Computed values

compound; space group; method; result
SnGeTeS; R3m; r2SCAN+rVV10; "density 5.55 g/cm³; energy above competing phases 76 meV/atom; cohesive energy 3.50 eV/atom"
Ca2GaAlO5; Ima2; r2SCAN, of the electrons alone, at long wavelengths; "birefringence 0.054; refractive index 1.850"